monoclinic zirconia, substitutional palladium on the zirconium site (Pd<sub>Zr</sub>), charge -3, spin 1/2, about C1 symmetry, nucleus: Zr with 7 O at 2.06 to 2.32 Å, 2.93 Å from the atom with the most spin | HSE06 hybrid DFT (remark: hardly checked against measurements for such a metal; the isotropic part is numerically unsure by about 3 MHz; the isotropic part lacks core polarization) | isotropic ⁹¹Zr HFCC 2.44 MHz
HZO (Pc, no. 7), aluminum–tungsten defect pair (Al<sub>Zr</sub>–W<sub>Hf</sub>), polar orthorhombic phase, Hf and Zr in alternate (001) planes, charge 0, spin 1/2, about C1 symmetry, nucleus: Zr with 7 O at 2.03 to 2.31 Å, 3.45 Å from the atom with the most spin | r2SCAN on HSE06 geometries (remark: hardly checked against measurements for such a metal; the isotropic part is numerically unsure by about 3 MHz; the isotropic part lacks core polarization; in a test radical the isotropic part was over 25% off the all-electron value) | isotropic ⁹¹Zr HFCC -8.13 MHz